DFT results

Task: estimate the r2SCAN+U result for Cl6LiNaPu in No. 163.
Answer: net magnetic moment 0.44 μB per atom

Q: What does r2SCAN+rVV10 give for LaPtSb in No. 194?
A: The states at Fermi level with spin-orbit coupling is 0.25 per eV per atom.